compound	symmetry	system	functional	result
garnet-type Ca3In2Si3O12	-	-	r2SCAN	single-axis rms displacement u_rms (Ca, 298 K) 0.077 angstrom; single-axis rms displacement u_rms (In, 298 K) 0.062 angstrom; single-axis rms displacement u_rms (Si, 298 K) 0.059 angstrom; single-axis rms displacement u_rms (O, 298 K) 0.074 angstrom
β-PtO2	No. 58	temp. 300 K	r2SCAN	a-axis lattice thermal conductivity of a single 100 nm grain 36 W m-1 K-1; b-axis lattice thermal conductivity of a single 100 nm grain 32 W m-1 K-1; lattice thermal conductivity along the c axis within a single 100 nm grain 71 W m-1 K-1
palmierite-type Sr3V2O8	-	-	r2SCAN	distance between the nearest vanadium and oxygen atoms 1.69 angstrom; distance between the nearest strontium and oxygen atoms 2.41 angstrom
MgGaF5	No. 19	-	r2SCAN	upper limit of the phonon spectrum 678 1/cm; maximum longitudinal phonon frequency at the Gamma point 678 1/cm; DOS-weighted average phonon frequency ωav 316 1/cm; Debye temp. (from avg. phonon frequency) 606 K; largest gap in the phonon spectrum 21 1/cm; phonon zero-point energy EZP 58.7 meV atom⁻¹